First-principles data

[HSE06] Ga3Al4P4As3 (R3m), neutral As-on-Ga antisite (site 1 of 3), 42-atom cell, from the pure elements (remark: doubtful: it includes the strain energy of another functional's geometry): formation energy = 2.75 eV